compound  symmetry  case  theory  remark  substitution energy [eV]
tetragonal GeSi4  I41/a, tetragonal  Sb replacing Ge (Sb_Ge), on 1 of 8 sublattice sites  optB88-vdW  doubtful: it includes the strain energy of another functional's geometry  1.13
rhombohedral As2Te3  -  Lu replacing Te (Lu_Te) (3-fold site), on 1 of 21 sublattice sites  HSE06+D3(BJ)  doubtful: it includes the strain energy of another functional's geometry  -1.74
kesterite Cu2ZnGeTe4  -  Sn replacing Cu (Sn_Cu) (site 1 of 2), on 1 of 10 sublattice sites  r2SCAN+SOC  doubtful: it includes the strain energy of another functional's geometry  1.73
trigonal CoCu3Al6  P3m1, trigonal  Si replacing Al (Si_Al) (site 6 of 6), on 1 of 18 sublattice sites  r²SCAN  -  0.99
monoclinic SrAl4O7  C2/c, monoclinic  Sb replacing Al (Sb_Al) (site 2 of 2), on 1 of 16 sublattice sites  BEEF-vdW  doubtful: it includes the strain energy of another functional's geometry  5.61
triclinic Pt5Se9Te  P1, triclinic  Bi replacing Pt (Bi_Pt) (site 5 of 5), on 1 of 10 sublattice sites  r2SCAN-L  doubtful: it includes the strain energy of another functional's geometry  1.16
enargite-type Cu3PSe4  -  Hg replacing Cu (Hg_Cu) (site 1 of 2), on 1 of 12 sublattice sites  LDA  doubtful: it includes the strain energy of another functional's geometry  0.75
tetragonal Nb5Se4  I4/m, tetragonal  Ag replacing Nb (Ag_Nb) (7-fold site), on 1 of 15 sublattice sites  SG4  -  1.71
hexagonal SrCuBi  P-6m2, hexagonal  Te replacing Bi (Te_Bi), on 1 of 8 sublattice sites  HSE  -  -0.84
AgInTe2  Pna21  Zn substituting for In, 1 in 8  HSE  doubtful: it includes the strain energy of another functional's geometry  0.73
Pt2CuAl  Pmmm  Zn substituting for Cu, 1 in 8  HSE  doubtful  -0.67
monoclinic In2Ga5P4As3  Cm, monoclinic  Zn replacing Ga (Zn_Ga) (site 2 of 5), on 1 of 10 sublattice sites  GGA-PBEsol  -  0.71
ilmenite NiTiO3  -  As replacing Ni (As_Ni), on 1 of 8 sublattice sites  r²SCAN  not the ground state  2.72
trigonal WTi5C4Si2  P3m1, trigonal  Ga replacing Si (Ga_Si) (next to 6 Ti), on 1 of 8 sublattice sites  GGA-PBEsol  -  0.22
CaF2-type PtAl2  -  Cd replacing Al (Cd_Al), on 1 of 16 sublattice sites  AM05  doubtful: it includes the strain energy of another functional's geometry  1.14
cubic TiFeIrGa  F-43m, cubic  Pd replacing Ir (Pd_Ir), on 1 of 8 sublattice sites  GGA-PBEsol  -  0.78
Ti3CrC4  R-3m  Mo substituting for Ti (site 2 of 2), 1 in 12  r²SCAN  doubtful  1.55
lonsdaleite Ge  -  substitutional Co impurity (Co_Ge), on 1 of 48 sublattice sites  r²SCAN  doubtful  1.67
hexagonal Co2Al5  P63/mmc, hexagonal  Ti replacing Al (Ti_Al) (next to 6 Al and 6 Co), on 1 of 20 sublattice sites  r²SCAN  -  0.29
MgCu4In  F-43m  Ag substituting for Cu, 1 in 16  GGA-PBEsol  -  0.31
tetragonal Na2RaAs2  I4/mmm, tetragonal  Sn replacing As (Sn_As), on 1 of 18 sublattice sites  GGA-PBEsol  -  0.81
monoclinic ZrO2  P21/c  Bi substituting for Zr, 1 in 16  r²SCAN  -  8.88
tetragonal SrCuGe  P4/nmm, tetragonal  Li replacing Cu (Li_Cu), on 1 of 8 sublattice sites  r2SCAN-L  doubtful: it includes the strain energy of another functional's geometry  -0.43
HfV3Ga2N2  P3m1  P substituting for N (next to 3 Hf and 3 V), 1 in 8  MS0  -  2.57
cubic Cs2ThCl6  Fm-3m, cubic  K replacing Cs (K_Cs), on 1 of 8 sublattice sites  r²SCAN  -  0.54
monoclinic GaAl3Sb4  Cc, monoclinic  Cd replacing Al (Cd_Al) (site 1 of 3), on 1 of 12 sublattice sites  PET-OMat-S (machine-learned potential)  -  0.51
anti-bixbyite Mg3N2  -  Co replacing Mg (Co_Mg), on 1 of 24 sublattice sites  PET-OMat-S (machine-learned potential)  -  2.65
M-fergusonite LuNbO4  -  Er replacing Lu (Er_Lu), on 1 of 4 sublattice sites  MACE-MPA-0 (machine-learned potential)  -  0.02
r-TiAl2  -  Ge replacing Al (Ge_Al) (next to 6 Al and 6 Ti), on 1 of 16 sublattice sites  mBEEF  doubtful: it includes the strain energy of another functional's geometry  0.13
Ga6Ge5  R-3c  Pb substituting for Ga, 1 in 36  r2SCAN+SOC  doubtful: it includes the strain energy of another functional's geometry  1.19
tetragonal BaO2  I4/mmm, tetragonal  Be replacing O (Be_O), on 1 of 32 sublattice sites  GGA-PBEsol  -  2.92
tetragonal Nb3Au2  I4/mmm, tetragonal  Zn replacing Au (Zn_Au), on 1 of 10 sublattice sites  GGA-PBEsol  -  0.21